First-principles data

amorphous Si4O5N2, one CH4 molecule, at one cell's lowest site, centred 2.53 Å from the nearest atom of the undisturbed glass, closest contact H to O 2.20 Å by r2SCAN on r2SCAN+rVV10 geometries (remark: not checked against measurements; a learned potential made the glass) => incorporation energy relative to the isolated gas species (negative if bound) 0.32 eV
nickel monosilicide (NiSi) in No. 62, unsupported (010) film with a thickness of 1.84 nm, made, 11 atomic layers, with 3.5 H atoms/nm² adsorbed in an ordered layer on the top face by PBEsol on rescaled r2SCAN geometries (remark: not checked against measurements) => E<sub>ads</sub> per H atom (vs. ½ H<sub>2</sub>, negative = exothermic, ZPE excluded) -0.48 eV